Computed values

r2SCAN+rVV10 predicts that GeTeSe (space group C2/m) has an interband contribution to ε2 at 3 eV of 8.1 and an interband contribution to ε2 at 5 eV of 9.1.
DFT-r2SCAN predicts that ZrTiSbAs (space group P-6m2) has an interband contribution to ε2 at 3 eV of 16 and an interband contribution to ε2 at 5 eV of 9.2.
DFT-r2SCAN predicts that Pd6Cu5In (space group Cmmm) has an interband contribution to ε2 at 0.5 eV of 22, an interband contribution to ε2 at 0.75 eV of 25, an interband contribution to ε2 at 1 eV of 36, an interband contribution to ε2 at 1.25 eV of 33, an interband contribution to ε2 at 1.5 eV of 29 and an interband contribution to ε2 at 2 eV of 17.
DFT-r2SCAN gives YRu2BC (space group Cmcm) an interband contribution to ε2 at 3 eV of 16 and an interband contribution to ε2 at 5 eV of 8.1.
DFT-r2SCAN gives Sr2LaZn3 (space group Cmmm) an interband contribution to ε2 at 3 eV of 5.6 and an interband contribution to ε2 at 5 eV of 4.4.
DFT-r2SCAN gives La2Ni3ZnGe4 (space group P-4m2) an interband contribution to ε2 at 0.5 eV of 42, an interband contribution to ε2 at 0.75 eV of 34, an interband contribution to ε2 at 1 eV of 25, an interband contribution to ε2 at 1.25 eV of 18, an interband contribution to ε2 at 1.5 eV of 14 and an interband contribution to ε2 at 2 eV of 13.
DFT-r2SCAN gives MgAg12Al6 (space group R-3) an interband contribution to ε2 at 3 eV of 9.0 and an interband contribution to ε2 at 5 eV of 3.8.
DFT-r2SCAN gives La2CoNiC (space group P4/mmm) an interband contribution to ε2 at 0.5 eV of 31, an interband contribution to ε2 at 0.75 eV of 29, an interband contribution to ε2 at 1 eV of 26, an interband contribution to ε2 at 1.25 eV of 33, an interband contribution to ε2 at 1.5 eV of 25 and an interband contribution to ε2 at 2 eV of 20.
DFT-r2SCAN predicts that Ca3Au4Sn2 (space group C2/m) has an interband contribution to ε2 at 3 eV of 7.4 and an interband contribution to ε2 at 5 eV of 6.1.
DFT-r2SCAN predicts that WPd7 (space group I4/mmm) has an interband contribution to ε2 at 3 eV of 18 and an interband contribution to ε2 at 5 eV of 5.9.
r2SCAN+rVV10 predicts that Y4SiTe2S (space group P2/m) has an interband contribution to ε2 at 0.5 eV of 16, an interband contribution to ε2 at 0.75 eV of 7.3, an interband contribution to ε2 at 1 eV of 3.8, an interband contribution to ε2 at 1.25 eV of 4.0, an interband contribution to ε2 at 1.5 eV of 9.4 and an interband contribution to ε2 at 2 eV of 8.6.
DFT-r2SCAN predicts that Mn3GeN (space group Pm-3m) has an interband contribution to ε2 at 0.5 eV of 54, an interband contribution to ε2 at 0.75 eV of 29, an interband contribution to ε2 at 1 eV of 25, an interband contribution to ε2 at 1.25 eV of 25, an interband contribution to ε2 at 1.5 eV of 23 and an interband contribution to ε2 at 2 eV of 19.
DFT-r2SCAN gives PrCr2Si2C (space group P4/mmm) an interband contribution to ε2 at 0.5 eV of 54, an interband contribution to ε2 at 0.75 eV of 44, an interband contribution to ε2 at 1 eV of 32, an interband contribution to ε2 at 1.25 eV of 25, an interband contribution to ε2 at 1.5 eV of 20 and an interband contribution to ε2 at 2 eV of 16.
DFT-r2SCAN gives Mg6In12Sn (space group R-3m) an interband contribution to ε2 at 0.5 eV of 200, an interband contribution to ε2 at 0.75 eV of 118, an interband contribution to ε2 at 1 eV of 80, an interband contribution to ε2 at 1.25 eV of 57, an interband contribution to ε2 at 1.5 eV of 41 and an interband contribution to ε2 at 2 eV of 21.
DFT-r2SCAN gives Pu3Ga (space group Pm-3m) an interband contribution to ε2 at 0.5 eV of 34, an interband contribution to ε2 at 0.75 eV of 47, an interband contribution to ε2 at 1 eV of 43, an interband contribution to ε2 at 1.25 eV of 39, an interband contribution to ε2 at 1.5 eV of 35 and an interband contribution to ε2 at 2 eV of 29.
r2SCAN+rVV10 predicts that Ba2PtBiN (space group P4/mmm) has an interband contribution to ε2 at 3 eV of 8.9 and an interband contribution to ε2 at 5 eV of 6.7.